| Crystal | Case | Functional | Remark | Result |
|---|---|---|---|---|
| amorphous HfO2 with 6.7 OH per 100 Å² of surface | HfCl4 adsorbed on a full inhibitor layer of pivalic acid (bound by tBuCOOH + OH* → C5H9O2* + H2O; 3.3 per nm²), less one molecule per cell,, 1.19 nm² surface unit cell | transition-state theory on ωB97M-V//r²SCAN+rVV10 | not checked against measurements; one patch of a glass that a learned potential made; with estimated vibrations | Arrhenius activation energy E_a,des for desorption of the intact molecule, T = 250 °C 2.11 eV; lg(k_des/s⁻¹), molecular desorption, T = 150 °C -6.9; lg(k_des/s⁻¹), molecular desorption, T = 250 °C -2.1; lg(k_des/s⁻¹), molecular desorption, T = 350 °C 1.1 |
| bare W(110) surface | MoO2Br2 adsorbed on a full inhibitor layer of butanethiol (bound by BuSH → C4H9S* + ½ H2; 6.1 per nm²), less one molecule per cell,, 1.48 nm² surface unit cell | transition-state theory on rev-vdW-DF2//r²SCAN+rVV10 | not checked against measurements; it binds more strongly between the inhibitors; the adsorbed precursor is ionized, so this holds only at about one per cell; the reference layer relaxed to a lower form; with estimated vibrations | Arrhenius activation energy E_a,des for desorption of the intact molecule, T = 400 °C 0.74 eV; lg(k_des/s⁻¹), molecular desorption, T = 250 °C 9.9; lg(k_des/s⁻¹), molecular desorption, T = 400 °C 11.5; lg(k_des/s⁻¹), molecular desorption, T = 550 °C 12.5 |